Simulation summary

At the r²SCAN level, SrCaHfSnO₆ [F4̄3m] shows a density of 6.439 g/cm³, a mean distance to the nearest neighbour of 2.198 Å, a lattice constant a of 8.130 Å and a mean distance from the Sn site to its 6 nearest neighbours of 2.028 Å.
According to PBE+D3(BJ), WReS₂Se₂ [P6̄m2] (+1.6% (112̄0) biaxial strain, out-of-plane dimension fixed) has a mean distance to the nearest neighbour of 2.474 Å, a shortest distance from W to its first shell of neighbours of 2.413 Å and a longest distance from W to its first shell of neighbours of 2.423 Å.
At the rev-vdW-DF2 level, FeTe [Cmme] (-2.4% biaxial strain in the (001) plane) shows a lattice constant a of 5.061 Å, a lattice constant b of 5.235 Å, a lattice constant c of 6.409 Å, a density of 7.177 g/cm³, a mean distance to the nearest neighbour of 2.529 Å and a shortest distance from Te to its first shell of neighbours of 2.529 Å. Experimentally, unstrained FeTe (P4/nmm) has a density of 6.8 g/cm³.
At the vdW-DF2 level, Co4Pd [Immm] shows a density of states within about 0.2 eV of the Fermi level of 1.099 states/eV per atom, a spin polarisation near the Fermi level of -75.12 % and a largest spin moment on one atom of 1.744 μB.